CoSi (cobalt monosilicide) [P213, no. 198], Si-site Rh by RPBE (remark: it's magnetic in only some functionals) → local magnetic moment of the Rh defect atom along the cell's 0.00 μB